crystal  case  method  remark  free energy of the product complex with respect to the isolated reactants at 25 °C [kJ/mol]
the aqueous cleavage of the Si-N bond of Si(OH)2F-NHSiH3 (a cluster model of silicon nitride) by acid hydrolysis with H3O⁺  3 further explicit waters, etchant at 1 mol/L, associative path  LC-ωPBE-D3(BJ)/SMD//B3LYP-D4  this method missed its lab check  -27.3
H3O⁺-assisted Si–O bond scission by HF in the zirconium silicate cluster Si(OH)3-OZr(OH)3 in water  3 further explicit waters, etchant at 1 mol/L, its parts already together, associative path  LC-ωPBE-D3(BJ)/SMD//B3LYP-D4  this method missed its lab check; includes the metal's uptake of water; the metal may hold too few waters; forms with a further bridge, which can be much lower, were left out  -61.5
the aqueous cleavage of the Si-O bond of Si(OSiH3)2F-OSiH3 (a cluster model of SiO2) by water (helped by F⁻)  3 further explicit waters, etchant at 1 mol/L, associative path  ωB97M-V/SMD//B3LYP-D4  this method missed its lab check  26.1
aqueous silicon oxynitride etch step in which water breaks the Si-O bond of the model cluster Si(NH2)(OH)2-OSiH3 with the help of H3PO4  3 further explicit waters, etchant at 1 mol/L, associative path  r²SCAN-D4/SMD//B3LYP-D4  this method missed its lab check  8.4
the aqueous cleavage of the Si-N bond of Si(NH2)2(OH)-NHSiH3 (a cluster model of silicon nitride) by HF2⁻ with NH4⁺  3 further explicit waters, etchant at 1 mol/L, its parts already together, associative path  PBE0-D3(BJ)/SMD//B3LYP-D4  this method missed its lab check  -50.8
OH⁻-induced splitting of Ge(SiH3)(OH)2-SiH3 (SiGe model cluster) at its Ge–Si bond under aqueous conditions  3 further explicit waters, etchant at 1 mol/L, associative path  ωB97M-V/C-PCM//B3LYP-D4  this method missed its lab check  -22.6
the aqueous cleavage of the Zr-O bond of Zr(OH)3-OSi(OH)3 (a cluster model of a silicate of Zr) by HF  3 further explicit waters, etchant at 1 mol/L, a path on which the metal first binds the new group  PBE0-D3(BJ)/SMD//B3LYP-D4  this method missed its lab check; includes the metal's uptake of water; the metal may hold too few waters; forms with a further bridge, which can be much lower, were left out  -43.8
aqueous cleavage of the Si-N bond of SiCl(OH)2-NHSiH3 (a cluster model of nitride with leftover Cl) by H3PO4  3 further explicit waters, etchant at 1 mol/L, associative path  LC-ωPBE-D3(BJ)/SMD//B3LYP-D4  this method missed its lab check  -32.2